Relaxed structures from a DFT study of La on Hf's site next to Ta on Hf's site in HfZrO4 (Pc)

They can include metastable forms and reference structures, such as a clean host or a free molecule. Learned potentials proposed many of the starting structures, and made any amorphous part.

A periodic cell (Hf22LaO96TaZr24, charge -2), relaxed in DD-r2SCAN (20.5% exact exchange):
144
Lattice="-5.2573 -10.0683 5.0593 -5.2122 5.0342 -10.1186 5.2723 -5.0342 -10.1186" pbc="T T T"
Zr -0.107 -1.189 -17.707
O -1.368 -4.839 -16.429
O -1.346 0.19 -16.434
O -0.659 -2.187 -15.887
Hf -2.404 -6.203 -15.171
Hf 0.213 -3.885 -15.183
Hf -2.388 -1.18 -15.188
O -3.789 -5.203 -13.95
O -3.797 -0.187 -13.966
O -1.165 -4.852 -13.917
O -1.166 0.166 -13.917
O -4.507 -2.853 -13.372
O 0.729 -2.885 -13.357
O -1.862 -2.167 -13.39
O -4.516 -7.914 -13.346
O -1.908 -7.182 -13.344
Zr -2.73 -3.864 -12.662
Zr -2.745 -8.884 -12.632
Zr -5.362 -6.209 -12.616
Zr -0.123 -6.209 -12.629
Zr 2.499 -3.859 -12.634
Zr -0.106 -1.181 -12.641
Zr -2.76 1.139 -12.641
O -3.986 -10.271 -11.369
O -1.37 -9.88 -11.367
O -3.887 -5.304 -11.435
O 1.269 -5.22 -11.377
O 3.881 -4.85 -11.361
O -1.324 -4.816 -11.379
O -4.018 -0.238 -11.414
O -1.352 0.204 -11.371
O -3.169 -2.769 -10.92
O -3.291 -7.922 -10.79
O -5.927 -7.236 -10.792
O -0.684 -7.214 -10.827
O 1.96 -2.848 -10.82
O -0.615 -2.132 -10.802
O -3.32 2.148 -10.819
Hf -2.422 -11.24 -10.116
Hf -5.042 -8.906 -10.111
Hf 0.211 -8.921 -10.134
Hf -2.433 -6.182 -10.125
Hf 2.833 -6.217 -10.109
Hf 0.215 -3.848 -10.12
La -5.141 -3.674 -10.064
Hf -2.374 -1.144 -10.115
Hf -5.051 1.1 -10.115
O -1.178 -9.888 -8.857
O 1.441 -5.205 -8.88
O -1.173 -4.84 -8.877
O 4.069 -4.844 -8.858
O -3.78 -0.152 -8.87
O -3.801 -10.273 -8.846
O -3.759 -5.279 -8.778
O -1.152 0.217 -8.837
O -6.567 0.37 -8.813
O -6.56 -4.966 -8.745
O -1.913 -12.234 -8.309
O -4.545 -7.934 -8.301
O 0.712 -7.913 -8.34
O -7.16 -7.279 -8.285
O -1.897 -7.208 -8.317
O 3.291 -7.128 -8.25
O 0.722 -2.858 -8.298
O -7.18 -2.21 -8.344
O -1.885 -2.142 -8.308
O -4.54 2.154 -8.292
O -4.472 -2.851 -7.979
Zr -5.427 -1.123 -7.651
Zr -0.135 -11.254 -7.583
Zr -2.754 -8.887 -7.597
Zr 2.435 -8.873 -7.58
Zr -5.382 -6.243 -7.559
Zr -0.132 -6.211 -7.623
Zr -8.047 -3.929 -7.552
Zr 2.495 -3.868 -7.601
Zr -2.746 -3.838 -7.557
Zr -0.099 -1.141 -7.57
Zr -2.754 1.182 -7.567
O -3.991 -10.249 -6.298
O 1.221 -10.242 -6.331
O -1.392 -9.874 -6.307
O -9.254 -5.241 -6.29
O -4.028 -5.208 -6.306
O 1.247 -5.226 -6.346
O -6.643 -4.859 -6.268
O -1.348 -4.832 -6.34
O -3.997 -0.195 -6.324
O -1.397 0.192 -6.303
O -0.691 -7.207 -5.852
O -0.694 -12.235 -5.754
O -3.359 -7.854 -5.843
O 1.907 -2.862 -5.789
O -0.689 -2.161 -5.755
O -3.327 2.173 -5.751
O 1.911 -7.884 -5.746
O -5.941 -7.218 -5.718
O -8.566 -2.859 -5.748
O -5.961 -2.165 -5.741
O -3.251 -2.914 -5.625
Hf -2.459 -6.18 -5.146
Hf 0.191 -3.859 -5.091
Hf -5.07 -3.84 -5.066
Hf 0.18 -13.918 -5.045
Hf -2.431 -11.215 -5.016
Hf -5.009 -8.896 -5.021
Hf 0.158 -8.885 -5.049
Hf -7.686 -6.23 -5.032
Hf -2.445 -1.17 -5.046
O -3.78 -10.216 -3.759
O -1.158 -9.892 -3.779
O -9.06 -5.221 -3.787
O -3.826 -5.236 -3.812
O -6.446 -4.832 -3.781
O -1.232 -4.814 -3.828
O -3.833 -0.194 -3.797
O -1.233 0.18 -3.777
O -1.907 -7.251 -3.54
O -1.907 -12.263 -3.262
O -4.513 -7.883 -3.192
O -7.174 -7.186 -3.225
O -4.567 -2.884 -3.22
O 0.675 -2.899 -3.25
O -1.942 -2.143 -3.197
Zr -0.207 -6.181 -2.642
Zr -5.388 -6.184 -2.522
Zr -2.807 -3.863 -2.535
Zr -0.175 -1.207 -2.506
Zr -2.701 -8.72 -2.384
O -1.524 -10.04 -1.297
O -1.224 -7.351 -1.262
O -4.021 -5.189 -1.295
O -4.064 -10.199 -1.212
O -1.385 -4.848 -1.242
O -5.977 -7.209 -0.704
O -3.337 -2.85 -0.707
O -0.712 -2.197 -0.672
O -3.386 -7.848 -0.521
Hf -2.492 -11.272 0.033
Hf -5.109 -8.884 0.043
Ta -2.256 -6.218 0.099
O -3.827 -5.273 1.232
O -3.901 -10.307 1.292
O -4.609 -7.964 1.906

A periodic cell (Hf22LaO96TaZr24), relaxed in r2SCAN:
144
Lattice="-5.2808 -10.1022 5.078 -5.2348 5.0511 -10.1561 5.2962 -5.0511 -10.1561" pbc="T T T"
Zr -0.129 -1.141 -17.827
O -1.491 -5.002 -16.558
O -1.361 0.343 -16.519
O -0.753 -1.952 -16.086
Hf -2.428 -1.109 -15.27
Hf -2.45 -6.274 -15.213
La 0.115 -3.787 -15.191
O -3.842 -5.264 -13.967
O -3.801 -0.181 -13.955
O -1.172 0.188 -13.975
O -1.294 -5.006 -13.854
O -1.825 -2.248 -13.521
O -4.555 -7.944 -13.428
O -1.897 -7.309 -13.423
O -4.516 -2.881 -13.419
O 0.797 -2.862 -13.092
Zr -2.775 -8.937 -12.699
Zr -0.115 -6.27 -12.658
Zr -5.383 -6.23 -12.686
Zr -2.759 -3.895 -12.695
Zr -2.757 1.192 -12.687
Zr 2.534 -3.877 -12.641
Zr -0.148 -1.169 -12.646
O -3.986 -10.296 -11.407
O -1.422 -9.957 -11.383
O 1.258 -5.252 -11.375
O -4 -5.235 -11.409
O -1.369 -4.858 -11.37
O 3.908 -4.883 -11.414
O -4.014 -0.184 -11.419
O -1.386 0.185 -11.408
O -3.328 -7.906 -10.869
O -0.703 -7.267 -10.854
O -3.319 -2.858 -10.87
O -5.947 -2.191 -10.87
O -5.924 -7.195 -10.822
O -0.697 -2.168 -10.823
O -3.317 2.183 -10.847
O 2.001 -2.913 -10.721
Ta -2.393 -11.25 -10.163
Hf -5.069 -8.92 -10.173
Hf 0.227 -8.925 -10.15
Hf 2.824 -6.226 -10.159
Hf 0.199 -3.875 -10.151
Hf -5.071 1.174 -10.151
Hf -2.435 -6.22 -10.145
Hf -5.061 -3.875 -10.15
Hf -2.447 -1.181 -10.143
O -3.762 -10.343 -8.938
O -1.186 -9.917 -8.907
O 1.428 -5.256 -8.873
O -3.817 -5.249 -8.883
O -6.441 -4.867 -8.887
O -1.189 -4.857 -8.869
O 4.052 -4.835 -8.919
O -3.83 -0.181 -8.918
O -6.444 0.186 -8.893
O -1.191 0.192 -8.891
O -1.937 -12.252 -8.442
O 3.336 -7.226 -8.378
O -7.175 -2.199 -8.368
O -4.558 -7.98 -8.322
O 0.695 -7.947 -8.34
O -7.189 -7.211 -8.327
O -1.927 -7.217 -8.327
O -4.55 -2.891 -8.33
O 0.678 -2.883 -8.307
O -1.941 -2.149 -8.31
O -4.552 2.161 -8.296
Zr -2.748 1.154 -7.657
Zr -0.129 -11.285 -7.623
Zr -2.76 -8.92 -7.612
Zr 2.483 -8.922 -7.621
Zr -5.394 -6.244 -7.62
Zr -0.136 -6.225 -7.613
Zr -8.022 -3.884 -7.622
Zr -2.767 -3.864 -7.595
Zr 2.476 -3.841 -7.641
Zr -5.401 -1.191 -7.601
Zr -0.136 -1.171 -7.604
O -3.899 -0.269 -6.398
O -4.017 -10.298 -6.341
O 1.188 -10.289 -6.332
O -1.402 -9.922 -6.347
O -9.28 -5.257 -6.347
O -4.019 -5.254 -6.334
O 1.244 -5.226 -6.332
O -6.647 -4.871 -6.331
O -1.38 -4.86 -6.329
O -1.351 0.255 -6.326
O -0.726 -12.316 -5.835
O -3.33 -7.923 -5.78
O 1.946 -7.912 -5.791
O -5.961 -7.253 -5.797
O -0.7 -7.241 -5.791
O -8.613 -2.885 -5.801
O 1.919 -2.843 -5.78
O -5.955 -2.203 -5.77
O -0.704 -2.166 -5.78
O -3.17 2.373 -5.845
O -3.315 -2.897 -5.74
Hf 0.185 -13.991 -5.104
Hf -2.441 -11.274 -5.063
Hf -5.073 -8.93 -5.079
Hf 0.188 -8.923 -5.08
Hf -7.694 -6.235 -5.076
Hf -2.437 -6.226 -5.079
Hf -5.071 -3.887 -5.066
Hf 0.185 -3.858 -5.074
Hf -2.445 -1.158 -5.075
O -3.839 -10.294 -3.816
O -1.203 -9.904 -3.818
O -3.825 -5.267 -3.807
O -9.097 -5.239 -3.834
O -6.451 -4.886 -3.793
O -1.192 -4.869 -3.814
O -1.184 0.19 -3.808
O -3.765 -0.252 -3.71
O -4.57 -7.947 -3.256
O -7.17 -7.235 -3.274
O -1.929 -7.223 -3.261
O 0.706 -2.884 -3.257
O -1.911 -2.192 -3.253
O -1.936 -12.229 -3.222
O -4.571 -2.916 -3.237
Zr -2.776 -8.925 -2.54
Zr -5.395 -6.248 -2.538
Zr -0.144 -6.233 -2.539
Zr -2.776 -3.875 -2.545
Zr -0.15 -1.189 -2.541
O -4.024 -10.286 -1.261
O -1.397 -9.897 -1.258
O -4.044 -5.23 -1.259
O -1.405 -4.864 -1.259
O -3.359 -7.901 -0.724
O -3.355 -2.864 -0.712
O -0.714 -2.186 -0.7
O -5.946 -7.154 -0.624
Hf -2.452 -11.273 -0.004
Hf -5.082 -8.925 0.008
Hf -2.447 -6.231 -0.001
O -3.841 -10.285 1.254
O -3.843 -5.253 1.267
O -4.586 -7.944 1.836

A periodic cell (Hf22LaO96TaZr24, charge -1, net moment 1 μB), relaxed in r2SCAN:
144
Lattice="-5.2808 -10.1022 5.078 -5.2348 5.0511 -10.1561 5.2962 -5.0511 -10.1561" pbc="T T T"
Zr -0.115 -1.141 -17.826
O -1.485 -4.993 -16.554
O -1.37 0.341 -16.514
O -0.776 -1.966 -16.103
Hf -2.432 -1.109 -15.274
Hf -2.443 -6.271 -15.21
La 0.14 -3.767 -15.185
O -3.836 -5.26 -13.966
O -3.811 -0.188 -13.957
O -1.195 0.198 -13.978
O -1.287 -5.003 -13.854
O -1.82 -2.246 -13.525
O -4.55 -7.939 -13.43
O -1.9 -7.308 -13.415
O -4.514 -2.883 -13.413
O 0.791 -2.872 -13.061
Zr -2.762 -8.951 -12.678
Zr -0.117 -6.27 -12.656
Zr -5.376 -6.236 -12.679
Zr -2.752 -3.892 -12.695
Zr -2.76 1.191 -12.695
Zr 2.532 -3.881 -12.629
Zr -0.144 -1.154 -12.649
O -4.01 -10.279 -11.415
O -1.38 -9.95 -11.399
O 1.258 -5.254 -11.371
O -3.996 -5.232 -11.408
O -1.369 -4.856 -11.368
O 3.908 -4.884 -11.409
O -4.008 -0.186 -11.422
O -1.385 0.191 -11.41
O -3.326 -7.902 -10.862
O -3.315 -2.853 -10.867
O -5.943 -2.187 -10.867
O -3.323 2.192 -10.874
O -0.698 -7.26 -10.843
O -5.923 -7.199 -10.82
O -0.695 -2.163 -10.808
O 2.009 -2.919 -10.705
Hf -5.063 -8.933 -10.167
Hf 0.213 -8.942 -10.155
Hf 2.822 -6.233 -10.157
Hf -5.066 1.175 -10.157
Ta -2.379 -11.268 -10.132
Hf -2.433 -6.222 -10.137
Hf -5.057 -3.871 -10.15
Hf 0.199 -3.869 -10.149
Hf -2.444 -1.17 -10.134
O -3.833 -10.346 -8.877
O -1.198 -9.866 -8.865
O 1.429 -5.258 -8.872
O -3.817 -5.237 -8.885
O -6.442 -4.861 -8.891
O -1.187 -4.852 -8.869
O 4.059 -4.838 -8.916
O -3.836 -0.18 -8.912
O -6.451 0.19 -8.898
O -1.181 0.185 -8.892
O -1.935 -12.251 -8.415
O 3.329 -7.227 -8.382
O -7.178 -2.192 -8.364
O -4.562 2.179 -8.352
O -4.557 -7.956 -8.33
O 0.696 -7.944 -8.341
O -7.193 -7.206 -8.328
O -1.937 -7.203 -8.314
O -4.554 -2.889 -8.325
O 0.678 -2.889 -8.3
O -1.944 -2.151 -8.306
Zr -0.139 -11.276 -7.621
Zr -2.776 -8.937 -7.624
Zr 2.481 -8.919 -7.621
Zr -5.395 -6.239 -7.625
Zr -0.142 -6.233 -7.616
Zr -8.03 -3.878 -7.629
Zr -2.768 -3.863 -7.593
Zr 2.476 -3.845 -7.641
Zr -5.399 -1.181 -7.602
Zr -0.138 -1.17 -7.605
Zr -2.754 1.188 -7.627
O -3.907 -0.288 -6.39
O -4.019 -10.298 -6.313
O 1.19 -10.288 -6.331
O -1.404 -9.918 -6.329
O -4.023 -5.254 -6.336
O -9.286 -5.25 -6.348
O 1.24 -5.228 -6.334
O -6.651 -4.864 -6.339
O -1.385 -4.864 -6.329
O -1.346 0.218 -6.331
O -3.202 2.339 -5.94
O -0.72 -12.312 -5.822
O -3.331 -7.921 -5.777
O 1.936 -7.911 -5.791
O -5.959 -7.251 -5.81
O -0.697 -7.238 -5.782
O -8.611 -2.878 -5.806
O 1.919 -2.847 -5.776
O -5.956 -2.203 -5.766
O -0.707 -2.179 -5.779
O -3.314 -2.904 -5.735
Hf 0.191 -13.986 -5.097
Hf -2.439 -11.271 -5.054
Hf -5.072 -8.923 -5.068
Hf 0.186 -8.926 -5.078
Hf -7.694 -6.233 -5.089
Hf -2.44 -6.231 -5.08
Hf -5.075 -3.888 -5.067
Hf 0.181 -3.863 -5.078
Hf -2.448 -1.161 -5.077
O -3.832 -10.298 -3.802
O -1.198 -9.907 -3.807
O -3.823 -5.264 -3.81
O -9.085 -5.233 -3.837
O -6.453 -4.883 -3.804
O -1.195 -4.868 -3.815
O -1.186 0.191 -3.808
O -3.763 -0.256 -3.704
O -4.557 -7.95 -3.254
O -7.16 -7.241 -3.319
O -1.925 -7.223 -3.259
O 0.701 -2.886 -3.264
O -1.912 -2.194 -3.253
O -1.934 -12.231 -3.213
O -4.574 -2.918 -3.235
Zr -2.773 -8.925 -2.534
Zr -5.405 -6.247 -2.537
Zr -0.144 -6.232 -2.541
Zr -2.777 -3.877 -2.545
Zr -0.152 -1.19 -2.542
O -4.021 -10.291 -1.258
O -1.392 -9.897 -1.254
O -4.027 -5.242 -1.259
O -1.402 -4.867 -1.263
O -3.343 -7.913 -0.712
O -5.943 -7.204 -0.688
O -3.363 -2.868 -0.713
O -0.724 -2.193 -0.714
Hf -2.45 -11.275 -0.005
Hf -5.089 -8.928 -0.001
Hf -2.449 -6.23 -0.002
O -3.841 -10.29 1.257
O -3.853 -5.253 1.265
O -4.592 -7.938 1.827

A periodic cell (Hf22LaO96TaZr24, charge -2), relaxed in r2SCAN:
144
Lattice="-5.2808 -10.1022 5.078 -5.2348 5.0511 -10.1561 5.2962 -5.0511 -10.1561" pbc="T T T"
Zr -0.105 -1.195 -17.775
O -1.375 -4.853 -16.485
O -1.353 0.192 -16.491
O -0.661 -2.197 -15.942
Hf -2.413 -6.224 -15.228
Hf 0.217 -3.897 -15.241
Hf -2.396 -1.185 -15.247
O -3.801 -5.222 -14.001
O -1.165 -4.866 -13.968
O -3.809 -0.19 -14.018
O -1.166 0.168 -13.967
O -4.537 -7.941 -13.397
O -1.919 -7.204 -13.395
O -4.532 -2.864 -13.423
O 0.729 -2.898 -13.405
O -1.875 -2.173 -13.441
Zr -2.755 -8.914 -12.681
Zr -5.384 -6.228 -12.664
Zr -0.122 -6.229 -12.677
Zr -2.742 -3.878 -12.711
Zr 2.512 -3.873 -12.682
Zr -0.105 -1.186 -12.689
Zr -2.771 1.14 -12.69
O -3.906 -5.325 -11.473
O -4.04 -0.242 -11.453
O -4.004 -10.307 -11.409
O -1.372 -9.912 -11.406
O 1.272 -5.238 -11.415
O 3.896 -4.866 -11.399
O -1.333 -4.831 -11.418
O -1.361 0.205 -11.408
O -3.183 -2.776 -10.961
O -0.688 -7.241 -10.864
O 1.969 -2.855 -10.858
O -3.336 2.158 -10.857
O -3.304 -7.948 -10.826
O -5.952 -7.263 -10.829
O -0.619 -2.143 -10.84
Hf -2.43 -11.277 -10.156
Hf -5.063 -8.937 -10.151
Hf 0.212 -8.95 -10.174
Hf -2.443 -6.202 -10.164
Hf 0.218 -3.862 -10.16
Hf -2.384 -1.149 -10.153
Hf -5.072 1.1 -10.154
Hf 2.849 -6.24 -10.148
La -5.163 -3.684 -10.099
O -3.814 -10.312 -8.878
O -1.18 -9.917 -8.89
O 1.453 -5.226 -8.913
O -1.173 -4.855 -8.91
O 4.093 -4.858 -8.89
O -3.792 -0.154 -8.901
O -1.152 0.219 -8.869
O -3.772 -5.299 -8.809
O -6.582 -4.985 -8.778
O -6.595 0.372 -8.848
O 0.711 -7.943 -8.372
O -7.203 -2.22 -8.404
O -1.925 -12.274 -8.341
O -4.569 -7.964 -8.332
O -7.196 -7.304 -8.315
O -1.91 -7.23 -8.346
O 3.304 -7.151 -8.282
O 0.722 -2.871 -8.33
O -1.896 -2.147 -8.339
O -4.564 2.158 -8.321
O -4.491 -2.858 -8.008
Zr -0.132 -6.231 -7.653
Zr -5.448 -1.122 -7.677
Zr -0.137 -11.292 -7.613
Zr -2.766 -8.918 -7.627
Zr 2.445 -8.905 -7.611
Zr -5.404 -6.266 -7.587
Zr -8.078 -3.94 -7.584
Zr -2.758 -3.85 -7.586
Zr 2.508 -3.882 -7.633
Zr -0.098 -1.146 -7.601
Zr -2.763 1.187 -7.597
O 1.225 -10.278 -6.351
O 1.251 -5.244 -6.367
O -1.355 -4.848 -6.362
O -4.011 -10.285 -6.318
O -1.401 -9.906 -6.326
O -9.297 -5.257 -6.311
O -4.049 -5.226 -6.324
O -6.675 -4.874 -6.287
O -4.015 -0.198 -6.341
O -1.405 0.193 -6.322
O -3.373 -7.878 -5.862
O -0.694 -7.234 -5.868
O -0.697 -12.28 -5.773
O 1.92 -7.908 -5.767
O -8.604 -2.862 -5.772
O 1.916 -2.869 -5.809
O -5.99 -2.177 -5.764
O -0.693 -2.172 -5.775
O -3.341 2.183 -5.769
O -5.968 -7.246 -5.737
O -3.269 -2.92 -5.641
Hf -2.469 -6.201 -5.168
Hf 0.183 -13.964 -5.067
Hf 0.161 -8.916 -5.072
Hf -7.719 -6.251 -5.054
Hf -5.092 -3.853 -5.085
Hf 0.194 -3.872 -5.114
Hf -2.454 -1.174 -5.066
Hf -2.441 -11.252 -5.036
Hf -5.03 -8.928 -5.043
O -3.791 -10.254 -3.771
O -1.159 -9.921 -3.793
O -3.84 -5.257 -3.824
O -9.095 -5.24 -3.801
O -6.47 -4.846 -3.794
O -1.235 -4.824 -3.845
O -3.845 -0.198 -3.809
O -1.232 0.183 -3.79
O -1.925 -7.266 -3.547
O -1.919 -12.302 -3.274
O 0.675 -2.91 -3.264
O -4.54 -7.913 -3.208
O -7.208 -7.207 -3.237
O -4.592 -2.897 -3.229
O -1.954 -2.147 -3.207
Zr -0.206 -6.199 -2.658
Zr -5.409 -6.206 -2.534
Zr -2.817 -3.874 -2.549
Zr -0.173 -1.213 -2.516
Zr -2.716 -8.749 -2.398
O -1.534 -10.074 -1.3
O -1.224 -7.369 -1.258
O -4.029 -5.218 -1.287
O -4.086 -10.234 -1.213
O -1.395 -4.858 -1.247
O -6.005 -7.237 -0.706
O -3.353 -2.859 -0.706
O -0.714 -2.207 -0.672
O -3.406 -7.867 -0.533
Hf -2.501 -11.311 0.032
Hf -5.132 -8.915 0.04
Ta -2.284 -6.232 0.086
O -3.848 -5.296 1.237
O -3.911 -10.342 1.297
O -4.629 -7.989 1.907
